Relaxed structures from a DFT study of the gas-phase abstraction GaF3 + SiCl3 → GaF2 + SiCl3F

They can include metastable forms and fragments. Learned potentials proposed many of the starting structures.

The reactants' complex (3 Cl, 3 F, 1 Ga and 1 Si atoms, doublet), relaxed in ωB97X-D3(BJ):
8
pbc="F F F"
Ga -0.621 -1.473 0.44
F 0.368 -1.999 1.771
F 0.238 -1.152 -1.09
F -2.273 -2 0.295
Cl 2.372 1 -0.196
Si 0.502 1.352 -0.881
Cl -0.819 0.909 0.763
Cl 0.234 3.363 -1.103
